Calculated properties

1. S_Te defect in a free-standing 2H-MoTe2 monolayer: dielectric-dependent range-separated hybrid r²SCAN stable charge state at midgap Fermi level 0.00 e, only thermodynamically stable charge state 0.00 e
2. Al_Mo defect in a free-standing 2H-MoS2 monolayer: dielectric-dependent range-separated hybrid r²SCAN stable charge state at midgap Fermi level 0.00 e, highest thermodynamically stable charge state 1 e, most negative stable charge state -2 e
3. Ir_W defect in a free-standing 2H-WSe2 monolayer: dielectric-dependent range-separated hybrid r²SCAN stable charge state at midgap Fermi level 0.00 e, highest thermodynamically stable charge state 1 e, most negative stable charge state -1 e
4. substitutional point defect Ni_N in an unsupported h-BN monolayer: rev-vdW-DF2 stable charge state at midgap Fermi level 0.00 e
5. Nb_W defect in freestanding single-layer 2H-WS2 at −2% biaxial strain: r²SCAN+rVV10 stable charge state at midgap Fermi level -1 e
6. Fe_Mo defect in a free-standing 2H-MoSe2 monolayer: r²SCAN+rVV10 stable charge state at midgap Fermi level 0.00 e
7. Cl adatom on free-standing monolayer GeS (puckered): rev-vdW-DF2 stable charge state at midgap Fermi level -1 e
8. carbon interstitial embedded in the layer of an unsupported 1T-HfS2 monolayer: r²SCAN+rVV10 (remark: a further charge may be stable) stable charge state at midgap Fermi level 0.00 e
9. substrate-free 1L-MoSi2N4 with one adsorbed O atom: rev-vdW-DF2 stable charge state at midgap Fermi level -1 e
10. P substituting for S in free-standing monolayer 1T-PtS2: rev-vdW-DF2 stable charge state at midgap Fermi level 0.00 e
11. free-standing GaS monolayer with N at the S site: DFT-HSE06 stable charge state at midgap Fermi level -1 e, highest thermodynamically stable charge state 1 e, most negative stable charge state -1 e
12. P adatom on free-standing monolayer phosphorene: r²SCAN+rVV10 stable charge state at midgap Fermi level 0.00 e
13. Ge monovacancy in free-standing puckered GeSe monolayer: rev-vdW-DF2 stable charge state at midgap Fermi level -1 e
14. substitutional S on the W site of freestanding single-layer Janus WSSe (2H phase): r²SCAN+rVV10 stable charge state at midgap Fermi level 0.00 e